Relaxed structures from a DFT study of RhCl(PF3)2 adsorbed on Rh(211) precovered with 11.2 B per nm²

They can include metastable forms and reference structures, such as a clean host or a free molecule. Learned potentials proposed many of the starting structures, and made any amorphous part.

A slab (B20ClF6P2Rh121), relaxed in rev-vdW-DF2 with the first 60 atoms held:
150
Lattice="13.4753 0 0 -2.6951 13.2031 0 0 0 27.5" pbc="T T F"
Rh 6.738 0 6
Rh -0.27 1.32 6
Rh 6.199 2.641 6
Rh -0.808 3.961 6
Rh 5.66 5.281 6
Rh -1.347 6.601 6
Rh 5.121 7.922 6
Rh -1.887 9.242 6
Rh 4.582 10.562 6
Rh -2.426 11.883 6
Rh 2.156 0.44 6.778
Rh 8.624 1.76 6.778
Rh 1.617 3.081 6.778
Rh 8.085 4.401 6.778
Rh 1.078 5.721 6.778
Rh 7.546 7.042 6.778
Rh 0.539 8.362 6.778
Rh 7.007 9.682 6.778
Rh 0 11.002 6.778
Rh 6.468 12.323 6.778
Rh 11.05 0.88 7.556
Rh 4.043 2.2 7.556
Rh 10.511 3.521 7.556
Rh 3.504 4.841 7.556
Rh 9.972 6.161 7.556
Rh 2.965 7.482 7.556
Rh 9.433 8.802 7.556
Rh 2.426 10.122 7.556
Rh 8.894 11.443 7.556
Rh 1.887 12.763 7.556
Rh 0 0 8.334
Rh 6.468 1.32 8.334
Rh -0.539 2.641 8.334
Rh 5.929 3.961 8.334
Rh -1.078 5.281 8.334
Rh 5.39 6.601 8.334
Rh -1.617 7.922 8.334
Rh 4.851 9.242 8.334
Rh -2.156 10.562 8.334
Rh 4.312 11.883 8.334
Rh 8.894 0.44 9.112
Rh 1.887 1.76 9.112
Rh 8.355 3.081 9.112
Rh 1.347 4.401 9.112
Rh 7.816 5.721 9.112
Rh 0.808 7.042 9.112
Rh 7.277 8.362 9.112
Rh 0.27 9.682 9.112
Rh 6.738 11.002 9.112
Rh -0.269 12.323 9.112
Rh 4.312 0.88 9.89
Rh 10.78 2.2 9.89
Rh 3.773 3.521 9.89
Rh 10.241 4.841 9.89
Rh 3.234 6.161 9.89
Rh 9.702 7.482 9.89
Rh 2.695 8.802 9.89
Rh 9.163 10.122 9.89
Rh 2.156 11.443 9.89
Rh 8.624 12.763 9.89
Rh 13.177 1.31 10.636
Rh 6.158 2.645 10.626
Rh 12.657 3.961 10.629
Rh 5.632 5.284 10.637
Rh 5.107 7.91 10.642
Rh 4.583 10.535 10.606
Rh 11.048 11.882 10.644
Rh 4.011 13.191 10.638
Rh 12.106 6.605 10.652
Rh 11.563 9.238 10.664
Rh 2.127 0.433 11.423
Rh 8.542 1.771 11.418
Rh 1.575 3.07 11.424
Rh 8.031 4.401 11.431
Rh 1.024 5.708 11.399
Rh 0.476 8.356 11.401
Rh 6.98 9.66 11.445
Rh -0.058 10.997 11.415
Rh 6.416 12.28 11.417
Rh 7.494 7.026 11.458
Rh 10.99 0.86 12.223
Rh 4.041 2.175 12.19
Rh 10.444 3.539 12.226
Rh 3.561 4.775 12.216
Rh 9.888 6.153 12.209
Rh 3.01 7.537 12.241
Rh 9.361 8.764 12.214
Rh 2.441 10.135 12.232
Rh 8.856 11.405 12.243
Rh 1.836 12.781 12.252
Rh 6.43 1.292 12.996
Rh 4.328 11.859 12.981
Rh -0.52 2.655 13.061
Rh 6.073 3.865 13.061
Rh -1.014 5.307 13.096
Rh 5.496 6.544 13.103
Rh 4.995 9.271 13.104
Rh -2.618 13.193 13.086
B 2.105 5.958 13.192
Rh -1.498 7.946 13.162
Rh -2.043 10.56 13.152
B 1.264 8.704 13.31
B 0.835 10.908 13.32
B 9.131 2.375 13.369
B 7.118 11.866 13.354
B 8.248 4.311 13.499
B 7.64 6.992 13.519
B 7.141 9.628 13.527
Rh 1.903 1.822 13.706
Rh 8.744 0.407 13.885
B 3.861 1.059 13.98
Rh 1.328 4.288 13.983
B 10.984 6.386 14.033
B 12.142 1.068 14.056
B 10.468 8.961 14.05
B 10.041 11.619 14.135
Rh -0.23 12.494 14.125
B 11.67 3.809 14.17
Rh 0.71 6.978 14.292
Rh 3.857 3.372 14.622
B 5.148 5.034 14.65
B 4.607 7.789 14.581
Rh 0.03 9.629 14.633
B 4.13 10.489 14.615
B 4.021 13.117 14.632
Rh 9.886 4.766 14.685
Rh 9.297 7.364 14.702
Rh 8.834 9.999 14.692
Rh 10.638 2.203 14.818
Rh 3.395 6.129 14.814
Rh 2.831 8.869 14.761
Rh 2.312 11.594 14.755
Rh 8.448 12.659 14.841
Rh 7.199 5.447 14.96
Rh 6.659 8.177 14.951
Rh 6.14 10.945 14.963
Rh 7.799 2.737 15.106
B 5.837 3.411 15.178
B 1.099 13.157 15.434
Rh 5.352 1.233 15.507
Rh 7.756 0.087 16.371
Cl 7.187 12.123 16.892
P 8.556 2.914 17.165
F 9.162 4.33 17.576
F 9.711 2.056 17.835
F 2.976 11.542 18.124
P 3.848 12.859 18.114
F 7.513 2.845 18.351
F 5.43 0.647 18.646
F 4.593 12.634 19.493

A slab (B20ClF6P2Rh121), relaxed in rev-vdW-DF2 with the first 60 atoms held:
150
Lattice="13.4753 0 0 -2.6951 13.2031 0 0 0 27.5" pbc="T T F"
Rh 6.738 0 6
Rh -0.27 1.32 6
Rh 6.199 2.641 6
Rh -0.808 3.961 6
Rh 5.66 5.281 6
Rh -1.347 6.601 6
Rh 5.121 7.922 6
Rh -1.887 9.242 6
Rh 4.582 10.562 6
Rh -2.426 11.883 6
Rh 2.156 0.44 6.778
Rh 8.624 1.76 6.778
Rh 1.617 3.081 6.778
Rh 8.085 4.401 6.778
Rh 1.078 5.721 6.778
Rh 7.546 7.042 6.778
Rh 0.539 8.362 6.778
Rh 7.007 9.682 6.778
Rh 0 11.002 6.778
Rh 6.468 12.323 6.778
Rh 11.05 0.88 7.556
Rh 4.043 2.2 7.556
Rh 10.511 3.521 7.556
Rh 3.504 4.841 7.556
Rh 9.972 6.161 7.556
Rh 2.965 7.482 7.556
Rh 9.433 8.802 7.556
Rh 2.426 10.122 7.556
Rh 8.894 11.443 7.556
Rh 1.887 12.763 7.556
Rh 0 0 8.334
Rh 6.468 1.32 8.334
Rh -0.539 2.641 8.334
Rh 5.929 3.961 8.334
Rh -1.078 5.281 8.334
Rh 5.39 6.601 8.334
Rh -1.617 7.922 8.334
Rh 4.851 9.242 8.334
Rh -2.156 10.562 8.334
Rh 4.312 11.883 8.334
Rh 8.894 0.44 9.112
Rh 1.887 1.76 9.112
Rh 8.355 3.081 9.112
Rh 1.347 4.401 9.112
Rh 7.816 5.721 9.112
Rh 0.808 7.042 9.112
Rh 7.277 8.362 9.112
Rh 0.27 9.682 9.112
Rh 6.738 11.002 9.112
Rh -0.269 12.323 9.112
Rh 4.312 0.88 9.89
Rh 10.78 2.2 9.89
Rh 3.773 3.521 9.89
Rh 10.241 4.841 9.89
Rh 3.234 6.161 9.89
Rh 9.702 7.482 9.89
Rh 2.695 8.802 9.89
Rh 9.163 10.122 9.89
Rh 2.156 11.443 9.89
Rh 8.624 12.763 9.89
Rh -0.268 1.315 10.63
Rh 6.175 2.633 10.596
Rh 12.64 3.96 10.633
Rh 5.616 5.3 10.624
Rh 12.113 6.604 10.649
Rh 5.117 7.923 10.626
Rh 4.575 10.558 10.638
Rh 4.003 13.181 10.646
Rh 11.559 9.236 10.671
Rh 11.033 11.88 10.653
Rh 2.153 0.442 11.438
Rh 8.573 1.714 11.419
Rh 1.596 3.077 11.411
Rh 8.008 4.418 11.407
Rh 1.019 5.712 11.387
Rh 7.503 7.045 11.44
Rh 0.469 8.347 11.406
Rh -0.072 10.992 11.381
Rh 6.973 9.682 11.45
Rh 6.425 12.303 11.462
Rh 4.019 2.179 12.179
Rh 10.441 3.519 12.182
Rh 3.506 4.806 12.226
Rh 2.997 7.524 12.219
Rh 9.366 8.804 12.225
Rh 2.398 10.092 12.229
Rh 8.836 11.425 12.215
Rh 1.843 12.751 12.248
Rh 10.987 0.87 12.265
Rh 9.935 6.174 12.281
Rh 6.4 1.329 12.938
Rh 5.896 3.918 12.945
Rh -0.49 2.649 13.044
Rh 0.092 0.021 13.093
Rh -0.983 5.32 13.103
Rh 5.516 6.565 13.084
Rh 4.971 9.235 13.073
Rh 4.384 11.884 13.086
B 1.982 6.073 13.228
Rh -1.487 7.979 13.186
Rh -1.985 10.635 13.201
B 1.177 8.601 13.341
B 0.689 10.9 13.286
B 9.239 1.26 13.411
B 8.551 5.036 13.352
B 7.739 7.073 13.49
B 7.163 9.741 13.509
B 6.498 12.445 13.557
Rh 1.91 1.83 13.725
Rh 8.178 3.038 13.806
B 11.562 3.749 13.972
Rh 1.352 4.311 13.957
B 10.498 9.078 14.049
B 9.929 11.667 14.042
B 12.183 1.079 14.13
B 11.18 6.435 14.214
Rh -0.138 12.579 14.239
B 3.276 13.109 14.389
Rh 0.648 6.953 14.485
Rh 3.909 3.418 14.629
B 5.215 5.101 14.649
B 4.669 7.755 14.604
B 4.142 10.386 14.613
Rh 9.403 7.449 14.701
Rh 2.825 8.727 14.73
Rh 0.04 9.617 14.698
Rh 8.817 10.065 14.725
Rh 2.24 11.315 14.707
Rh 8.251 12.684 14.683
Rh 10.591 2.145 14.82
Rh 10.07 4.852 14.85
Rh 3.406 6.099 14.787
Rh 8.078 0.47 14.934
B 3.496 1.363 14.904
Rh 7.274 5.486 14.926
Rh 6.712 8.211 14.904
Rh 6.132 10.899 14.927
B 6.13 3.554 15.078
B 1.544 13.081 15.313
Rh 5.543 1.477 15.625
Rh 7.628 3.045 16.429
Cl 10.125 3.426 16.88
P 7.204 0.911 17.392
F 4.321 12.51 17.45
P 6.84 4.159 18.125
F 7.027 5.729 18.151
F 8.55 0.863 18.262
F 5.294 4.12 18.406
F 6.213 1.188 18.619
F 7.362 3.861 19.578

A slab (B20ClF6P2Rh121), relaxed in rev-vdW-DF2 with the first 60 atoms held:
150
Lattice="13.4753 0 0 -2.6951 13.2031 0 0 0 27.5" pbc="T T F"
Rh 6.738 0 6
Rh -0.27 1.32 6
Rh 6.199 2.641 6
Rh -0.808 3.961 6
Rh 5.66 5.281 6
Rh -1.347 6.601 6
Rh 5.121 7.922 6
Rh -1.887 9.242 6
Rh 4.582 10.562 6
Rh -2.426 11.883 6
Rh 2.156 0.44 6.778
Rh 8.624 1.76 6.778
Rh 1.617 3.081 6.778
Rh 8.085 4.401 6.778
Rh 1.078 5.721 6.778
Rh 7.546 7.042 6.778
Rh 0.539 8.362 6.778
Rh 7.007 9.682 6.778
Rh 0 11.002 6.778
Rh 6.468 12.323 6.778
Rh 11.05 0.88 7.556
Rh 4.043 2.2 7.556
Rh 10.511 3.521 7.556
Rh 3.504 4.841 7.556
Rh 9.972 6.161 7.556
Rh 2.965 7.482 7.556
Rh 9.433 8.802 7.556
Rh 2.426 10.122 7.556
Rh 8.894 11.443 7.556
Rh 1.887 12.763 7.556
Rh 0 0 8.334
Rh 6.468 1.32 8.334
Rh -0.539 2.641 8.334
Rh 5.929 3.961 8.334
Rh -1.078 5.281 8.334
Rh 5.39 6.601 8.334
Rh -1.617 7.922 8.334
Rh 4.851 9.242 8.334
Rh -2.156 10.562 8.334
Rh 4.312 11.883 8.334
Rh 8.894 0.44 9.112
Rh 1.887 1.76 9.112
Rh 8.355 3.081 9.112
Rh 1.347 4.401 9.112
Rh 7.816 5.721 9.112
Rh 0.808 7.042 9.112
Rh 7.277 8.362 9.112
Rh 0.27 9.682 9.112
Rh 6.738 11.002 9.112
Rh -0.269 12.323 9.112
Rh 4.312 0.88 9.89
Rh 10.78 2.2 9.89
Rh 3.773 3.521 9.89
Rh 10.241 4.841 9.89
Rh 3.234 6.161 9.89
Rh 9.702 7.482 9.89
Rh 2.695 8.802 9.89
Rh 9.163 10.122 9.89
Rh 2.156 11.443 9.89
Rh 8.624 12.763 9.89
Rh 13.17 1.31 10.641
Rh 6.158 2.643 10.641
Rh 12.656 3.963 10.632
Rh 5.634 5.283 10.639
Rh 5.111 7.907 10.643
Rh 4.58 10.537 10.618
Rh 11.047 11.887 10.647
Rh 4.011 13.189 10.626
Rh 12.107 6.605 10.653
Rh 11.56 9.238 10.67
Rh 2.122 0.431 11.424
Rh 8.543 1.772 11.401
Rh 1.578 3.068 11.427
Rh 8.044 4.408 11.431
Rh 1.031 5.71 11.404
Rh 0.479 8.355 11.4
Rh 6.972 9.66 11.433
Rh -0.069 10.997 11.399
Rh 6.407 12.273 11.419
Rh 7.502 7.031 11.454
Rh 10.985 0.858 12.247
Rh 4.028 2.177 12.188
Rh 10.451 3.537 12.231
Rh 3.571 4.77 12.233
Rh 9.897 6.163 12.211
Rh 3.017 7.539 12.244
Rh 9.362 8.777 12.228
Rh 2.426 10.132 12.235
Rh 8.869 11.405 12.241
Rh 1.829 12.783 12.251
Rh 6.41 1.288 12.921
Rh 4.274 11.89 12.977
Rh 0.073 0.004 13.111
Rh -0.514 2.654 13.07
Rh 6.098 3.877 13.074
Rh -1.002 5.314 13.104
Rh 5.508 6.557 13.094
Rh 4.985 9.303 13.115
B 2.12 5.968 13.205
Rh -1.482 7.963 13.168
Rh -2.033 10.588 13.18
B 9.109 2.384 13.333
B 1.267 8.679 13.312
B 0.785 10.904 13.283
B 7.2 11.997 13.35
B 8.263 4.395 13.502
B 7.668 7.021 13.516
B 7.164 9.644 13.498
Rh 1.923 1.819 13.712
Rh 8.693 0.424 13.842
B 3.933 1.065 13.994
Rh 1.347 4.286 13.974
B 11.008 6.41 14.036
B 12.135 1.077 14.074
B 10.492 8.988 14.06
B 10.014 11.657 14.145
Rh -0.203 12.511 14.14
B 11.667 3.805 14.155
Rh 0.721 6.969 14.317
B 4.618 7.782 14.562
Rh 0.064 9.637 14.646
Rh 3.914 3.309 14.665
Rh 9.915 4.791 14.695
B 5.193 4.988 14.652
Rh 9.329 7.391 14.71
Rh 8.839 10.027 14.689
B 4.131 10.517 14.656
Rh 3.439 6.088 14.816
Rh 2.842 8.834 14.758
Rh 2.288 11.501 14.803
Rh 10.622 2.209 14.853
Rh 6.665 8.205 14.927
Rh 6.165 11.002 14.941
Rh 8.39 12.684 14.936
Rh 7.872 2.826 15.011
Rh 7.218 5.511 14.954
B 4.308 12.466 15.049
B 5.869 3.167 15.084
Rh 5.583 0.984 15.386
B 1.188 13.132 15.415
Rh 8.305 0.094 16.418
Cl 9.306 2.348 16.945
P 7.36 11.619 16.96
F 8.615 10.54 17.127
F 6.484 10.748 17.998
F 8.016 12.595 18.058
P 4.468 12.919 18.237
F 3.62 11.599 18.345
F 6.015 0.745 18.598
F 5.159 12.872 19.652

A slab (B20ClF6P2Rh121), relaxed in rev-vdW-DF2 with the first 60 atoms held:
150
Lattice="13.4753 0 0 -2.6951 13.2031 0 0 0 27.5" pbc="T T F"
Rh 6.738 0 6
Rh -0.27 1.32 6
Rh 6.199 2.641 6
Rh -0.808 3.961 6
Rh 5.66 5.281 6
Rh -1.347 6.601 6
Rh 5.121 7.922 6
Rh -1.887 9.242 6
Rh 4.582 10.562 6
Rh -2.426 11.883 6
Rh 2.156 0.44 6.778
Rh 8.624 1.76 6.778
Rh 1.617 3.081 6.778
Rh 8.085 4.401 6.778
Rh 1.078 5.721 6.778
Rh 7.546 7.042 6.778
Rh 0.539 8.362 6.778
Rh 7.007 9.682 6.778
Rh 0 11.002 6.778
Rh 6.468 12.323 6.778
Rh 11.05 0.88 7.556
Rh 4.043 2.2 7.556
Rh 10.511 3.521 7.556
Rh 3.504 4.841 7.556
Rh 9.972 6.161 7.556
Rh 2.965 7.482 7.556
Rh 9.433 8.802 7.556
Rh 2.426 10.122 7.556
Rh 8.894 11.443 7.556
Rh 1.887 12.763 7.556
Rh 0 0 8.334
Rh 6.468 1.32 8.334
Rh -0.539 2.641 8.334
Rh 5.929 3.961 8.334
Rh -1.078 5.281 8.334
Rh 5.39 6.601 8.334
Rh -1.617 7.922 8.334
Rh 4.851 9.242 8.334
Rh -2.156 10.562 8.334
Rh 4.312 11.883 8.334
Rh 8.894 0.44 9.112
Rh 1.887 1.76 9.112
Rh 8.355 3.081 9.112
Rh 1.347 4.401 9.112
Rh 7.816 5.721 9.112
Rh 0.808 7.042 9.112
Rh 7.277 8.362 9.112
Rh 0.27 9.682 9.112
Rh 6.738 11.002 9.112
Rh -0.269 12.323 9.112
Rh 4.312 0.88 9.89
Rh 10.78 2.2 9.89
Rh 3.773 3.521 9.89
Rh 10.241 4.841 9.89
Rh 3.234 6.161 9.89
Rh 9.702 7.482 9.89
Rh 2.695 8.802 9.89
Rh 9.163 10.122 9.89
Rh 2.156 11.443 9.89
Rh 8.624 12.763 9.89
Rh -0.268 1.315 10.63
Rh 6.175 2.633 10.597
Rh 12.64 3.96 10.633
Rh 5.616 5.3 10.624
Rh 12.113 6.604 10.648
Rh 5.117 7.923 10.626
Rh 4.576 10.559 10.638
Rh 4.003 13.181 10.647
Rh 11.559 9.236 10.67
Rh 11.033 11.88 10.653
Rh 2.153 0.443 11.438
Rh 8.573 1.714 11.419
Rh 1.596 3.078 11.411
Rh 8.008 4.418 11.407
Rh 1.019 5.713 11.387
Rh 7.503 7.045 11.439
Rh 0.469 8.347 11.406
Rh 6.973 9.682 11.45
Rh -0.072 10.992 11.381
Rh 6.426 12.304 11.462
Rh 4.02 2.179 12.179
Rh 10.441 3.519 12.182
Rh 3.506 4.807 12.226
Rh 2.997 7.524 12.219
Rh 9.366 8.804 12.226
Rh 2.399 10.092 12.229
Rh 8.836 11.425 12.214
Rh 1.844 12.751 12.246
Rh 10.987 0.87 12.264
Rh 9.935 6.174 12.282
Rh 6.399 1.328 12.939
Rh 5.896 3.918 12.946
Rh -0.489 2.65 13.044
Rh 0.093 0.022 13.093
Rh -0.982 5.321 13.103
Rh 5.516 6.566 13.083
Rh 4.971 9.236 13.073
Rh 4.385 11.885 13.087
B 1.978 6.075 13.228
Rh -1.487 7.979 13.187
Rh -1.985 10.636 13.201
B 1.18 8.598 13.34
B 0.694 10.907 13.284
B 9.239 1.26 13.411
B 8.553 5.035 13.352
B 7.741 7.075 13.489
B 7.164 9.743 13.509
B 6.498 12.446 13.557
Rh 1.911 1.83 13.725
Rh 8.178 3.038 13.806
B 11.562 3.751 13.971
Rh 1.352 4.312 13.958
B 10.498 9.079 14.049
B 9.929 11.667 14.042
B 12.184 1.079 14.13
B 11.18 6.435 14.215
Rh -0.136 12.581 14.241
B 3.284 13.11 14.397
Rh 0.647 6.954 14.487
Rh 3.908 3.421 14.629
B 5.215 5.103 14.647
B 4.669 7.756 14.604
B 4.144 10.386 14.613
Rh 9.404 7.45 14.701
Rh 2.826 8.729 14.731
Rh 0.043 9.62 14.693
Rh 8.818 10.065 14.726
Rh 2.243 11.317 14.708
Rh 8.251 12.684 14.683
Rh 10.592 2.146 14.819
Rh 3.405 6.101 14.785
Rh 8.081 0.472 14.938
B 3.498 1.365 14.903
Rh 10.071 4.852 14.851
Rh 7.274 5.487 14.925
Rh 6.713 8.212 14.903
Rh 6.133 10.899 14.927
B 6.129 3.558 15.081
B 1.548 13.084 15.311
Rh 5.546 1.481 15.626
Rh 7.631 3.05 16.43
Cl 10.127 3.425 16.881
P 7.205 0.921 17.397
F 4.324 12.519 17.452
P 6.852 4.17 18.125
F 7.029 5.742 18.141
F 8.549 0.873 18.27
F 5.31 4.123 18.423
F 6.213 1.195 18.623
F 7.392 3.883 19.575

A slab (B20ClF6P2Rh121), relaxed in rev-vdW-DF2 with the first 60 atoms held:
150
Lattice="13.4753 0 0 -2.6951 13.2031 0 0 0 27.5" pbc="T T F"
Rh 6.738 0 6
Rh -0.27 1.32 6
Rh 6.199 2.641 6
Rh -0.808 3.961 6
Rh 5.66 5.281 6
Rh -1.347 6.601 6
Rh 5.121 7.922 6
Rh -1.887 9.242 6
Rh 4.582 10.562 6
Rh -2.426 11.883 6
Rh 2.156 0.44 6.778
Rh 8.624 1.76 6.778
Rh 1.617 3.081 6.778
Rh 8.085 4.401 6.778
Rh 1.078 5.721 6.778
Rh 7.546 7.042 6.778
Rh 0.539 8.362 6.778
Rh 7.007 9.682 6.778
Rh 0 11.002 6.778
Rh 6.468 12.323 6.778
Rh 11.05 0.88 7.556
Rh 4.043 2.2 7.556
Rh 10.511 3.521 7.556
Rh 3.504 4.841 7.556
Rh 9.972 6.161 7.556
Rh 2.965 7.482 7.556
Rh 9.433 8.802 7.556
Rh 2.426 10.122 7.556
Rh 8.894 11.443 7.556
Rh 1.887 12.763 7.556
Rh 0 0 8.334
Rh 6.468 1.32 8.334
Rh -0.539 2.641 8.334
Rh 5.929 3.961 8.334
Rh -1.078 5.281 8.334
Rh 5.39 6.601 8.334
Rh -1.617 7.922 8.334
Rh 4.851 9.242 8.334
Rh -2.156 10.562 8.334
Rh 4.312 11.883 8.334
Rh 8.894 0.44 9.112
Rh 1.887 1.76 9.112
Rh 8.355 3.081 9.112
Rh 1.347 4.401 9.112
Rh 7.816 5.721 9.112
Rh 0.808 7.042 9.112
Rh 7.277 8.362 9.112
Rh 0.27 9.682 9.112
Rh 6.738 11.002 9.112
Rh -0.269 12.323 9.112
Rh 4.312 0.88 9.89
Rh 10.78 2.2 9.89
Rh 3.773 3.521 9.89
Rh 10.241 4.841 9.89
Rh 3.234 6.161 9.89
Rh 9.702 7.482 9.89
Rh 2.695 8.802 9.89
Rh 9.163 10.122 9.89
Rh 2.156 11.443 9.89
Rh 8.624 12.763 9.89
Rh 13.177 1.31 10.636
Rh 6.158 2.645 10.626
Rh 12.657 3.961 10.629
Rh 5.632 5.284 10.637
Rh 5.107 7.91 10.642
Rh 4.583 10.535 10.606
Rh 11.048 11.882 10.644
Rh 4.011 13.191 10.638
Rh 12.106 6.605 10.652
Rh 11.563 9.238 10.664
Rh 2.127 0.433 11.423
Rh 8.542 1.771 11.418
Rh 1.575 3.07 11.424
Rh 8.031 4.401 11.431
Rh 1.024 5.709 11.399
Rh 0.476 8.356 11.402
Rh 6.98 9.66 11.445
Rh -0.058 10.997 11.415
Rh 6.416 12.28 11.417
Rh 7.494 7.026 11.458
Rh 10.99 0.86 12.223
Rh 4.041 2.175 12.19
Rh 10.444 3.539 12.226
Rh 3.562 4.775 12.216
Rh 9.888 6.153 12.209
Rh 3.01 7.537 12.241
Rh 9.361 8.764 12.214
Rh 2.441 10.136 12.232
Rh 8.855 11.405 12.243
Rh 1.836 12.781 12.252
Rh 6.43 1.292 12.996
Rh 4.329 11.859 12.98
Rh -0.52 2.655 13.061
Rh 6.073 3.865 13.062
Rh -1.014 5.307 13.096
Rh 5.496 6.544 13.103
Rh 4.995 9.271 13.104
Rh -2.618 13.193 13.086
B 2.107 5.958 13.192
Rh -1.498 7.946 13.162
Rh -2.043 10.56 13.152
B 1.265 8.706 13.31
B 0.835 10.908 13.32
B 9.13 2.377 13.37
B 7.118 11.868 13.354
B 8.248 4.308 13.499
B 7.64 6.991 13.519
B 7.142 9.628 13.526
Rh 1.903 1.821 13.706
Rh 8.743 0.409 13.885
B 3.862 1.059 13.979
Rh 1.328 4.288 13.983
B 10.984 6.385 14.033
B 12.142 1.068 14.056
B 10.468 8.961 14.051
B 10.041 11.619 14.134
Rh -0.23 12.494 14.124
B 11.67 3.808 14.171
Rh 0.711 6.978 14.289
Rh 3.857 3.371 14.623
B 4.608 7.789 14.581
Rh 0.03 9.629 14.632
B 4.131 10.489 14.614
B 4.021 13.116 14.632
Rh 9.885 4.766 14.684
B 5.148 5.034 14.651
Rh 9.297 7.364 14.702
Rh 8.834 9.999 14.693
Rh 10.638 2.202 14.819
Rh 3.396 6.129 14.815
Rh 2.831 8.87 14.761
Rh 2.312 11.594 14.755
Rh 8.448 12.66 14.841
Rh 7.199 5.448 14.96
Rh 6.66 8.178 14.95
Rh 6.14 10.945 14.962
Rh 7.798 2.738 15.11
B 5.837 3.409 15.178
B 1.099 13.158 15.433
Rh 5.353 1.231 15.508
Rh 7.758 0.086 16.371
Cl 7.187 12.124 16.892
P 8.539 2.916 17.175
F 9.141 4.331 17.592
F 9.692 2.058 17.846
F 2.976 11.522 18.099
P 3.846 12.842 18.107
F 7.49 2.844 18.357
F 5.426 0.62 18.652
F 4.589 12.599 19.484
